orthorhombic TiSi in Cmmm (-3% uniaxial strain along [001], other dimensions held) was studied in r2SCAN+rVV10, where its DOS near E_F (about ±0.2 eV) equals 0.505 states/eV per atom, its energy relative to the unstrained structure equals 12.16 meV per atom and its longitudinal stress in uniaxial tension (+) or compression (−) equals -9.123 GPa. monoclinic Li2ScTaS4 in P2/m (+1.5% uniaxial strain along [010]) was studied in PBE, where its DOS near E_F (about ±0.2 eV) equals 0.356 states/eV per atom, its energy relative to the unstrained structure equals 1.488 meV per atom and its longitudinal stress in uniaxial tension (+) or compression (−) equals 1.891 GPa. 211 MAX phase V2AlC (+1% uniaxial strain along [0001]) was studied in r2SCAN, where its DOS near E_F (about ±0.2 eV) equals 0.545 states/eV per atom, its energy relative to the unstrained structure equals 1.104 meV per atom and its longitudinal stress in uniaxial tension (+) or compression (−) equals 2.935 GPa. Within r2SCAN, orthorhombic WRuIrCo in Pmmm is found to have a DOS near E_F (about ±0.2 eV) of 0.481 states/eV per atom and an average Fermi velocity of 4.996 10⁵ m/s. Within PBE, rhombohedral CuAl3 in R-3m (+0.5% biaxial strain in the (11-20) plane) is found to have a DOS near E_F (about ±0.2 eV) of 0.358 states/eV per atom and an energy relative to the unstrained structure of 0.161 meV per atom. Within PBE, rhombohedral Mo2RhPtAl4 in R-3m (at 12 GPa) is found to have a DOS near E_F (about ±0.2 eV) of 1.153 states/eV per atom and a highest spin moment of any atom of 0.354 μ_B. Cd2TeS in P4/mmm was studied in PBEsol, where its DOS near E_F (about ±0.2 eV) equals 0.220 states/eV per atom and its average Fermi velocity equals 5.489 10⁵ m/s. monoclinic CsBa in C2/m (-1% uniaxial strain along [010]) was studied in PBEsol, where its DOS near E_F (about ±0.2 eV) equals 1.456 states/eV per atom, its energy relative to the unstrained structure equals 0.131 meV per atom and its longitudinal stress in uniaxial tension (+) or compression (−) equals -0.041 GPa. hexagonal PdFe in P-6m2 was studied in PBEsol (remark: doubtful), where its DOS near E_F (about ±0.2 eV) equals 0.887 states/eV per atom. Within revTPSS, rhombohedral Ga2AsSb in R3m (on the lattice of In2AsSb) (remark: doubtful) is found to have a DOS near E_F (about ±0.2 eV) of 0.044 states/eV per atom. hexagonal MoRu in P-6m2 (at 7.5 GPa) was studied in rev-vdW-DF2, where its DOS near E_F (about ±0.2 eV) equals 0.901 states/eV per atom and its average Fermi velocity equals 5.182 10⁵ m/s. orthorhombic Fe4Co in Fmmm was studied in PBEsol, where its DOS near E_F (about ±0.2 eV) equals 1.001 states/eV per atom, its near-E_F spin polarization equals 7.84 % and its highest spin moment of any atom equals 2.379 μ_B. Within PBE, α-Sr2CrO4 in I4/mmm is found to have a DOS near E_F (about ±0.2 eV) of 0.398 states/eV per atom, a near-E_F spin polarization of 98.85 % and a highest spin moment of any atom of 1.801 μ_B. Within PBEsol, RuNi3Ge4 in Pm (+3.6% uniaxial strain along [001], other dimensions held) is found to have a DOS near E_F (about ±0.2 eV) of 0.299 states/eV per atom, an energy relative to the unstrained structure of 12.43 meV per atom and a longitudinal stress in uniaxial tension (+) or compression (−) of 8.095 GPa. Within r2SCAN, CsCl-type CoSi in Pm-3m is found to have a DOS near E_F (about ±0.2 eV) of 0.344 states/eV per atom, an average Fermi velocity of 3.397 10⁵ m/s, a near-E_F spin polarization of -46.35 % and a highest spin moment of any atom of 0.943 μ_B. Within PBEsol, hexagonal Nb4VC2N3 in P-6m2 (-2.25% uniaxial strain along [11-20]) is found to have a DOS near E_F (about ±0.2 eV) of 0.479 states/eV per atom, an energy relative to the unstrained structure of 7.954 meV per atom and a longitudinal stress in uniaxial tension (+) or compression (−) of -10.71 GPa. Within rev-vdW-DF2, BC8 Sn (+2% uniaxial strain along [001]) is found to have a DOS near E_F (about ±0.2 eV) of 0.318 states/eV per atom, an energy relative to the unstrained structure of 1.843 meV per atom and a longitudinal stress in uniaxial tension (+) or compression (−) of 0.840 GPa. Within PBE, SiIn in I-4m2 (at 2 GPa) is found to have a DOS near E_F (about ±0.2 eV) of 0.457 states/eV per atom and an average Fermi velocity of 10.50 10⁵ m/s. Within GFN1-xTB (tight binding), orthorhombic CSi7 in Amm2 (at 1.5 GPa) is found to have a DOS near E_F (about ±0.2 eV) of 0.138 states/eV per atom. Within PBE, CaZn2Sb2 in P-3m1 (at 2 GPa) (remark: doubtful) is found to have a DOS near E_F (about ±0.2 eV) of 0.043 states/eV per atom. Within LDA, trigonal Mo2TiSe6 in P-3m1 is found to have a DOS near E_F (about ±0.2 eV) of 0.429 states/eV per atom. Within PBEsol, trigonal AuAlSn2 in P-3m1 is found to have a DOS near E_F (about ±0.2 eV) of 0.386 states/eV per atom and an average Fermi velocity of 7.351 10⁵ m/s. Within r2SCAN+D3(BJ)-ATM+SOC, hexagonal WReS2Te2 in P-6m2 is found to have a DOS near E_F (about ±0.2 eV) of 0.299 states/eV per atom. tetragonal NaYBi6 in P4/mmm was studied in PBE, where its DOS near E_F (about ±0.2 eV) equals 0.472 states/eV per atom.